Within LDA, SnMg2GeAs4 [I-4, tetragonal] is found to have a formation enthalpy of -0.26 eV atom⁻¹.
LuScTi4Co6 [I4/mmm] (at 7.5 GPa) was studied in rVV10, where its magnetic moment per atom equals 0.31 μB/atom.